First-principles data

Formula & Space group & System & Method & Remark & Result & experimental value \\
\hline
GeSiO$_4$(100) surface & Cmmm, No. 65 & d$_{slab}$ = 15.2 Å & DFT-PBEsol & - & electron affinity 5.20 eV & - \\
Bi$_2$Sb$_2$Se$_3$Te$_3$(010) surface & Cm, No. 8 & d$_{slab}$ = 8.4 Å & DFT-PBE & - & mean distance to the nearest neighbour 2.727 Å; distance between the film's outermost nuclei 8.981 Å; shortest distance between two atoms 2.568 Å & - \\
Ta$_4$Nb$_4$SiCN$_4$ & C222, No. 21 & - & MACE-MPA-0 (machine-learned potential) & - & energy of formation -0.62 eV/atom & - \\
Td-WTe$_2$ & - & sheet, 1 layer thick & PBE+D3(BJ) & - & cleavage energy 0.57 J/m2 & - \\
BaGa$_2$ & P4/nmm, No. 129 & Sn atom occupying a Ga lattice site (site 2 of 2), 1 in every 16 substituted & r²SCAN+D3(BJ)-ATM+SOC & - & density of states within about 0.4 eV of the Fermi level 0.261 states/eV per atom & - \\
Ga$_3$Al$_3$Sb$_2$P$_4$ & Cm, No. 8 & - & DFT-PBEsol & doubtful & hole mass (harmonic mean over directions) 0.364 m_e & - \\
In$_4$P$_2$AsSb & P$\bar{4}$2m, No. 111 & Si atom occupying a Sb lattice site, 1 in every 4 substituted & PET-OMat-S (machine-learned potential) & - & substitution energy 0.87 eV & - \\
beta-InSe & - & - & PBE+D3(BJ) & - & lattice constant a 4.033 Å; lattice constant c 16.78 Å; density 5.448 g/cm³; mean distance to the nearest neighbour 2.661 Å; mean spacing of the layers 8.388 Å & a = 4, c = 16.62 Å (β, exfoliated flakes, X-ray diffraction), density 5.55 g/cm³ (hexagonal) \\
In$_5$P$_3$AsSb(11$\bar{2}$0) surface & R3m, No. 160 & d$_{slab}$ = 8.7 Å & DFT-PBE & - & calculated smallest direct gap 0.944 eV & - \\
InGaSSe & P6$_3$mc, No. 186 & sheet, 2-layer-thick film & HSE06@PBE & - & calculated band gap 2.02 eV & - \\
Ga$_3$AsSb$_2$ & P3m1, No. 156 & Ge atom occupying a Sb lattice site (site 2 of 2), x_Ge = 12.5% & LAK & - & density of states within about 0.4 eV of the Fermi level 0.129 states/eV per atom & - \\
Ni$_3$Al$_4$(001) surface & C2/m, No. 12 & d$_{slab}$ = 13.7 Å & DFT-PBE & - & mean distance to the nearest neighbour 2.403 Å; distance between the film's outermost nuclei 12.08 Å; shortest distance between two atoms 2.354 Å & - \\
BaSrTi$_2$O$_6$ & I4mm, No. 107 & As atom occupying an O lattice site (5-fold site), x_As = 4.17% & DFT-PBE & - & lattice constant a 5.509 Å; lattice constant c 9.588 Å; mean distance from the doped site to its 2 nearest neighbours 2.475 Å; change in volume per atom 13.00 % & - \\
TaWN$_2$ & Pmm2, No. 25 & neutral Ta vacancy (site 2 of 2), pure-element reservoirs, 24-atom supercell & DFT-PBE & - & defect formation energy 0.64 eV & - \\
zhangpeishanite (BaFCl) & - & (100) surface, d$_{slab}$ = 4.4 Å & HSE06@PBE & - & electron affinity 1.56 eV & - \\
Cu3VSe2S2 & Cmm2 & - & DFT-PBEsol & - & mean distance from S to its 4 nearest neighbours 2.244 Å & - \\
IrSbS & Pmn21 & (100) surface, 3.8 Å film & PET-MAD-S 1.6 (machine-learned potential) & - & surface energy 1.04 J/m2 & - \\
Ti$_3$IrSi$_4$ & Pm, No. 6 & - & optB86b-vdW & - & density of states within about 0.4 eV of the Fermi level 0.571 states/eV per atom & - \\
Pb3Sn3S3Te2Se & Cm & - & DFT-PBEsol & doubtful: the gap is so narrow that the bands may be crossed or inverted & calculated band gap 0.03 eV & - \\
Si$_7$C$_3$Ge$_4$ & R3m, No. 160 & - & DFT-PBEsol & - & lattice constant a 3.560 Å; lattice constant c 63.34 Å & - \\
hexagonal Na$_3$Bi(0001) surface & P6$_3$/mmc, No. 194 & d$_{slab}$ = 19.3 Å & DFT-PBEsol & - & ionization energy 2.84 eV & - \\
NbC & I4/mmm, No. 139 & N atom occupying a C lattice site, +1.6% (001) epitaxial strain, dopant fraction 1/16 & PET-OMAD-S (machine-learned potential) & - & substitution energy -1.36 eV & - \\
LaSb$_2$ & Cmce, No. 64 & neutral H in an interstitial position, 24 atoms per supercell & DFT-PBE & doubtful & density of states within about 0.4 eV of the Fermi level 0.339 states/eV per atom & - \\
Ti4CN3 & R-3m & O substituting for N (site 2 of 2), 16.7% O & DFT-PBEsol & - & lattice constant a 2.993 Å; lattice constant c 29.38 Å; mean distance from the doped site to its 6 nearest neighbours 2.168 Å; change in volume per atom 0.444 % & - \\
KCrO$_2$ & C2/m, No. 12 & neutral K vacancy, 32 atoms per supercell & DFT (r2SCAN) & - & mean outward shift of the defect site's first shell of neighbours 0.037 Å; largest shift of a host atom 0.151 Å & - \\
GaB$_2$AsSb$_2$ & Cm, No. 8 & neutral B antisite on the Ga site, 30 atoms per supercell & DFT-PBE & - & calculated widest gap near the Fermi level 0.657 eV; calculated gap between filled and empty levels 0.657 eV & - \\
PtNiGe$_2$ & Pmn2$_1$, No. 31 & - & CHGNet 0.3.0 (machine-learned potential) & doubtful: it relaxed to a cell whose proportions differ from the given one's by over 8% & volume 16.0 Å³/atom & - \\
corundum-type Ti$_2$O$_3$(0001) surface & R$\bar{3}$c, No. 167 & d$_{slab}$ = 9.3 Å & CHGNet 0.3.0 (machine-learned potential) & - & surface energy 0.75 J/m2 & - \\
CaYPS & Pmmm & neutral Y vacancy, under -1.6% of biaxial strain in the (100) plane (on the ordered crystal's own axes), 32-atom cell, from the pure elements & DFT-PBE & doubtful: it includes the strain energy of another functional's geometry & defect formation energy 6.93 eV & - \\
BaSrSbVO$_6$ & Pm, No. 6 & - & DFT-PBEsol & doubtful: the cell and its end members may not have kept one structure & energy of mixing from Ba2SbVO6 and Sr2SbVO6 in the Pm structure 8.083 meV/atom & - \\
Ir$_2$Cl$_3$Br$_3$ & Pm, No. 6 & - & PBE+D3(BJ) & - & lattice constant a 6.208 Å; lattice constant b 6.336 Å; lattice constant c 10.72 Å & - \\
YAl$_2$Ge$_2$(11$\bar{2}$0) surface & P$\bar{3}$m1, No. 164 & d$_{slab}$ = 4.2 Å & DFT (LDA) & doubtful: it includes the strain energy of another functional's geometry & surface energy 1.15 J/m2 & - \\